First-principles data

With r2SCAN+rVV10, we obtain for adsorption system of InCl3 on hydroxylated HfO2(-111) (monoclinic phase), 2.3 terminal and 2.3 bridging OH nm^-2 (associative (non-dissociative) adsorption at 0.76 nm⁻²) a sum of the net atomic Bader charges over the adsorbate of -0.09 e and an E_vac(after adsorption) − E_vac(before adsorption) of 0.80 eV.
Calculations on BuPO3H2 adsorbed on hydroxylated anatase TiO2(001), with 4.7 terminal OH per nm² (associative (non-dissociative) adsorption at 0.78 nm⁻²) with r2SCAN+rVV10 (remark: the real surface's reconstruction is left out) yield a sum of the net atomic Bader charges over the adsorbate of 0.08 e and an E_vac(after adsorption) − E_vac(before adsorption) of -0.63 eV.
Calculations on O-precovered Mo(110) (9.1 O per nm²) with adsorbed Mo(C6H6)2 (lateral cell area: 1.75 nm²) with rev-vdW-DF2 yield a Bader net charge Q_ads of -0.21 e, an adsorption-induced work function change of -1.40 eV and an ω_max of the adsorbate (harmonic) of 3101 cm⁻¹.
Calculations on Si2H6 adsorbed on the Mo-precovered (19.4 nm⁻²), Si-terminated (112) surface of tetragonal MoSi2 (lateral cell area: 1.24 nm²) with rev-vdW-DF2 (remark: the surface itself rearranges; the layer rearranges into a lower form than its reference; an adsorbed state may be short-lived; it may split as it lands) yield a Bader net charge Q_ads of -0.76 e, an adsorption-induced work function change of 0.42 eV and an ω_max of the adsorbate (harmonic) of 2161 cm⁻¹.
With r2SCAN+rVV10, we obtain for MeOH adsorbed on TiN(111), with a full layer of O in the places of the next N (associative (non-dissociative) adsorption at 1.08 nm⁻²) (remark: an idealized termination) a sum of the net atomic Bader charges over the adsorbate of 0.10 e and a work function change upon adsorption of -1.28 eV.
With r2SCAN+rVV10, we obtain for adsorbed Si2Cl6 on β-Si3N4(0001) with surface densities of 6.0 nm⁻² NH2 and 6.0 nm⁻² NH (associative (non-dissociative) adsorption at 0.67 nm⁻²) a sum of the net atomic Bader charges over the adsorbate of -0.06 e and an E_vac(after adsorption) − E_vac(before adsorption) of 1.44 eV.
Calculations on BuPO3H2 adsorbed on Si(100)-(2×1), with one H on each dimer atom (associative (non-dissociative) adsorption at 0.42 nm⁻²) with r2SCAN+rVV10 yield a sum of the net atomic Bader charges over the adsorbate of -0.05 e and an E_vac(after adsorption) − E_vac(before adsorption) of -0.17 eV.
With rev-vdW-DF2, we obtain for CH2C on Al-terminated gamma-TiAl(110) a Bader net charge Q_ads of -2.10 e, a ΔΦ_ads at an area of 1.37 nm² per adsorbate of -0.01 eV and an ω_max of the adsorbate (harmonic) of 2996 cm⁻¹.